{"formula": "ZrAl4C4", "sg": "P-3m1, #164", "case": "dilute F impurity", "xc": "DFT (PBEsol)", "heat of solution of F on C's site [eV]": -4.20, "heat of solution of F on C's site at saturation [eV]": 0.49, "change of volume by one atom of F on C's site [Å³]": 3.1}
{"formula": "TiV2C", "sg": "Cmcm, #63", "case": "dilute F impurity", "xc": "r2SCAN meta-GGA", "heat of solution of F on C's site [eV]": -1.66, "heat of solution of F on C's site at saturation [eV]": 3.15, "change of volume by one atom of F on C's site [Å³]": 4.5}
{"formula": "Zr4GaC2", "sg": "Cmcm, #63", "case": "dilute F impurity", "xc": "DFT (PBEsol)", "heat of solution of F on C's site [eV]": -3.85, "heat of solution of F on C's site at saturation [eV]": 0.84, "change of volume by one atom of F on C's site [Å³]": 1.9}
{"formula": "TiV2C2", "sg": "Immm, #71", "case": "dilute F impurity", "xc": "r2SCAN meta-GGA", "heat of solution of F on C's site [eV]": -1.69, "heat of solution of F on C's site at saturation [eV]": 2.98, "change of volume by one atom of F on C's site [Å³]": 1.0}